Simulation summary

Formula; Symmetry; Functional; Mean electron effective mass [m_e]
Na2SO; P31m, no. 157; PBE+D3(BJ); 0.49